First-principles data

| crystal | space group | case | functional | remark | result |
|---|---|---|---|---|---|
| an extra Ru atom in amorphous Sc2O3 | - | charge +3, Fermi level at mid-gap, mean over cells' lowest sites | DD-PBE0 on r²SCAN geometries | not checked against measurements; a learned potential made the glass | solution energy (against a free Ru atom) -3.10 eV |
| added Rh atom in a-Al2SiO5 | - | charge state -1, EF at midgap, averaged over the lowest-energy site of each cell | PBEsol on r²SCAN geometries | not checked against measurements; a learned potential made the glass | solution energy (against bulk Rh) 3.70 eV; solution energy (against a free Rh atom) -2.98 eV |
| added Co atom in a-Ta2O5 | - | charge state +1, EF at midgap, averaged over the lowest-energy site of each cell | r2SCAN | not checked against measurements; a learned potential made the glass | solution energy (against bulk Co) 0.16 eV; solution energy (against a free Co atom) -4.47 eV |
| titanium trialuminide (TiAl3) | I4/mmm | interstitial Br atom, most stable, Br replaces an Al atom and kicks it out, 6 Al and 3 Ti around Br, host Al displaced off lattice sites, Br chemical potential from Br2 molecules in the gas phase | RPBE on rescaled r²SCAN geometries | not checked against measurements | solution energy (without zero-point energy) 4.70 eV; solution energy (with zero-point energy from r2SCAN) 4.72 eV |
| dinickel silicide (Ni2Si) | Pnma | interstitial Nb atom | RPBE on r²SCAN geometries | not checked against measurements; the whole cell distorts, so it may depend on the cell's size; it pushes an atom of Ni off its site | solution energy (against bulk Nb) 3.18 eV |
| trimolybdenum silicide (Mo3Si) | Pm-3n | substitutional Al on the Mo site, chemical-potential range limited by precipitation of the pure elements or by vacancies forming spontaneously, without other compounds as competing phases | optB86b-vdW on r²SCAN geometries | not checked against measurements | solution energy (Mo-rich, Al from bulk Al) 0.95 eV; solution energy (Si-rich, Al from bulk Al) 0.54 eV |
| an extra Sn atom in amorphous La2O3 | - | charge +3, Fermi level at mid-gap, mean over cells' lowest sites | HSE06 on r²SCAN geometries | not checked against measurements; a learned potential made the glass; the glass settled further in some cells; this method may prefer other sites | solution energy (against a free Sn atom) -2.76 eV |
| hafnium nitride (HfN) | Fm-3m | substitutional Pd on the N site, chemical-potential range limited by precipitation of the pure elements or by vacancies forming spontaneously, without other compounds as competing phases | RPBE on r²SCAN geometries | not checked against measurements | solution energy (Hf-rich, Pd from bulk Pd) 3.07 eV; solution energy (N-rich, Pd from bulk Pd) 3.84 eV |
| Ni2Al3 | P-3m1 | interstitial P, most stable site, P taken from P2 gas | PBEsol on rescaled r²SCAN geometries | not checked against measurements | solution energy (without zero-point energy) -0.51 eV; solution energy (with zero-point energy from r2SCAN) -0.48 eV |
| niobium disilicide (NbSi2) | P6222 | substitutional Zn on the Nb site | optB86b-vdW on r²SCAN geometries | not checked against measurements | solution energy (against bulk Zn and bulk Nb) 3.64 eV |
| GeS2 in non-crystalline form | - | one triplet O2 molecule, lowest-energy interstitial site of one cell, centre 3.28 Å from the nearest pristine host atom, shortest contact with the host O···S 3.15 Å | r²SCAN on r²SCAN+rVV10 geometries | not checked against measurements; a learned potential made the glass; the search can miss sites where the gas takes an electron or reacts | solution energy (from the free gas, negative if bound) -0.06 eV |
| an extra Y atom in hydrogenated amorphous silicon carbide (SiC:H) with 42% H | - | charge +1, Fermi level at mid-gap, mean over cells' lowest sites | HSE06 on r²SCAN geometries | not checked against measurements; the glass is a bond-switching model | solution energy (against a free Y atom) -3.43 eV |
| vanadium aluminum carbide (V2AlC) | P63/mmc | bound B–vacancy pair, with the vacancy on the V site,, B with 3 C neighbors, incl. vacancy formation, μ_B from α-B, μ_V from elemental V | PBEsol on rescaled r²SCAN geometries | not checked against measurements | solution energy (without zero-point energy) 3.58 eV |
| added Pt atom in a-Si2N2O | - | defect charge 0, energetically preferred site of each cell, arithmetic mean over cells | HSE06 on r²SCAN geometries | not checked against measurements; a learned potential made the glass; the guest binds to a flaw of the glass in some cells | solution energy (against a free Pt atom) -3.55 eV |
| added Au atom in a-La2O3 | - | charge state -1, EF at midgap, averaged over the lowest-energy site of each cell | HSE06 on r²SCAN geometries | not checked against measurements; a learned potential made the glass; the glass settled further in some cells | solution energy (against a free Au atom) -1.35 eV |
| tantalum nitride (TaN) | P-6m2 | substitutional Mn on the Ta site | r2SCAN | not checked against measurements | solution energy (against bulk Mn and bulk Ta) 1.97 eV |
| added Ir atom in a-MgSiO3 | - | charge state +2, EF at midgap, averaged over the lowest-energy site of each cell | r2SCAN | not checked against measurements; a learned potential made the glass | solution energy (against bulk Ir) 5.22 eV; solution energy (against a free Ir atom) -1.89 eV |
| Ti2CN | I41/amd | Os on N's site, an ordered alloy | r2SCAN | not checked against measurements | solution energy (against bulk Os and N2) 9.61 eV |
| added Co atom in a-GeS2 | - | charge state +1, EF at midgap, averaged over the lowest-energy site of each cell | HSE06 on r²SCAN geometries | not checked against measurements; a learned potential made the glass; the guest binds to a flaw of the glass in some cells; charge or spin leaves the guest in some cells | solution energy (against a free Co atom) -3.54 eV |
| Nb4N3 | I4/mmm | Cl at a vacancy trap on the N sublattice, lowest-energy N site, Cl coordinated by 6 Nb and 8 N, vacancy formation energy included, Cl from HCl releasing H2, N referenced to the pure element | PBEsol on rescaled r²SCAN geometries | not checked against measurements | solution energy (without zero-point energy) 5.12 eV; solution energy (with zero-point energy from r2SCAN) 5.13 eV |
| ZrSiO4 in non-crystalline form | - | one Ne atom, lowest-energy interstitial site of one cell, centre 2.82 Å from the nearest pristine host atom, shortest contact with the host Ne···O 2.83 Å | r²SCAN+rVV10 | not checked against measurements; a learned potential made the glass | solution energy (from the free gas, negative if bound) -0.16 eV; zero-point correction to the solution energy 0.01 eV |
| hafnium carbide (HfC) | Fm-3m | substitutional Zr on the Hf site | PBEsol on r²SCAN geometries | not checked against measurements | solution energy (against bulk Zr and bulk Hf) 0.16 eV |
| ditungsten carbide (W2C) | P-31m | substitutional Ca on the W site | RPBE on r²SCAN geometries | not checked against measurements | solution energy (against bulk Ca and bulk W) 1.29 eV |
| HfB2 | P6/mmm | Be on Hf's site | r2SCAN | not checked against measurements; may not be converged with the cell's size | solution energy (against bulk Be and bulk Hf) 4.36 eV |
| zirconium nitride (ZrN) | Fm-3m | O at a vacancy trap on the N sublattice, O coordination: 6 Zr, incl. E_f(V_N) vs. elemental N, O source: O2 gas | RPBE on rescaled r²SCAN geometries | not checked against measurements | solution energy (without zero-point energy) -1.42 eV; solution energy (with zero-point energy from r2SCAN) -1.40 eV |
| VN | P-6m2 | interstitial Na | RPBE on r²SCAN geometries | not checked against measurements; a structure wasn't relaxed in its final electronic state | solution energy (against bulk Na) 11.55 eV |
| OsAl | Pm-3m | substitutional Ru on the Al site | r2SCAN | not checked against measurements | solution energy (against bulk Ru and bulk Al) 1.77 eV |
| an extra Ir atom in organosilicate glass (SiCOH) with CH2 as a quarter of its bridges | - | charge +2, Fermi level at mid-gap, mean over cells' lowest sites | r2SCAN | not checked against measurements; the glass is a bond-switching model; an electronic state is unsure | solution energy (against bulk Ir) 7.92 eV; solution energy (against a free Ir atom) 0.81 eV |
| rhenium (Re) | P63/mmc | substitutional Ga dopant | PBEsol on r²SCAN geometries | not checked against measurements | solution energy (against bulk Ga) 0.37 eV |
| IrO2 | P42/mnm | interstitial Au | r2SCAN | not checked against measurements | solution energy (against bulk Au) 7.20 eV |
| added Ag atom in a-ZrB2 | - | relaxed from the largest voids, site-averaged | r2SCAN | not checked against measurements; a learned potential made the glass | solution energy (against bulk Ag) 1.27 eV |
| zirconium diboride (ZrB2) | P6/mmm | interstitial vanadium atom | PBEsol on r²SCAN geometries | not checked against measurements; may not be converged with the cell's size | solution energy (against bulk V) 10.08 eV |